First-principles data

* Cd2SnPbPAs3 in P1, No. 1, biaxially strained by +2% in the (001) plane: DFT-r2SCAN E_strained − E_unstrained 4.378 meV/atom, average in-plane stress (σxx + σyy)/2 (tensile > 0) 1.262 GPa